Simulation summary

With HSE06, we obtain for Sn4PdNiRu2Ta4 in I-4 an electron effective mass of 0.56 m_e.

With GGA-PBEsol, we obtain for Sc3InN4 in R3m ((0001) in-plane biaxial strain of +2.4%) an electron effective mass of 0.29 m_e.

Calculations on RbZnAs in P63/mmc with TASK yield an electron effective mass of 0.10 m_e.

Calculations on CaB2F8 in P-3m1 with r2SCAN+rVV10 yield an electron effective mass of 0.90 m_e.

Calculations on Cd6S5Se in C222 with GGA-PBEsol yield an electron effective mass of 0.10 m_e.

Calculations on CsLaSe2 in R-3m with HSE06 yield an electron effective mass of 0.53 m_e.

With r²SCAN, we obtain for CdK2Si in Cmcm (remark: doubtful: the gap is so narrow that the bands may be inverted) an electron effective mass of 0.60 m_e.

Calculations on ZnPb5S3Te3 in P3m1 with r²SCAN yield an electron effective mass of 0.25 m_e.